According to r2SCAN meta-GGA, VWCu2 (space group P2_1/m, #11) has a formation energy of 0.0 eV per atom.